Crystal	Space group	Case	Theory	Remark	Initial-state Sc 2p binding-energy shift from the perfect crystal (one atom 3.9 Å from the defect's centre) [eV]
cubic Sc2O3	Ia-3, #206	H_{i}, q = +1	r²SCAN	such values missed their lab check, which had only other elements	0.32